SrAuZn2Ge in I4mm, #107 by DFT-PBEsol → compression modulus 74 GPa
Y2PdTe in R3m, #160 by PET-OMat-S (machine-learned potential) → compression modulus 61 GPa
Y3CuNi2 in P4/mmm, #123 by MACE-MPA-0 (machine-learned potential) → compression modulus 75 GPa
MgPb4S5 in Immm, #71 by PET-MAD-S 1.6 (machine-learned potential) → compression modulus 57 GPa
Sn3Si6C in Imm2, #44 by PET-OMat-S (machine-learned potential) → compression modulus 74 GPa
Nb4S7Se in Cm by rVV10 → compression modulus 51 GPa
Ga2Al2P3N in P3m1, #156 by SevenNet-0 (machine-learned potential) → compression modulus 88 GPa
Mg4Al in Immm by EAM (force field) → compression modulus 41 GPa
TaCoSi in F-43m, #216 by DFT-HSE06 → compression modulus 227 GPa
LuScIn4S8 in C2/m, #12 by PET-MAD-S 1.6 (machine-learned potential) → compression modulus 59 GPa
AuPd in Pmmn, #59 by DFT-PBEsol → compression modulus 190 GPa
CuHg2ScSe4 in I-4, #82 by SevenNet-l3i5 (machine-learned potential) → compression modulus 45 GPa